Calculated properties

When bulk GaN (zincblende, F-43m) is measured, the band gap is 3.27 eV (direct). Calculations on a (110) slab of zinc-blende GaN [F-43m] (9.5 Å film) with HSE06@PBE yield a calculated band gap of 2.8 eV. With PET-OMat-S (machine-learned potential), we obtain for Al1 Ga1 N4 Sc2 [Pm] a Voigt–Reuss–Hill shear modulus of 54.21 GPa, a Hill Young's modulus EH of 145.0 GPa and a highest Gamma-point phonon wavenumber of the calculated cell of 676.3 cm-1.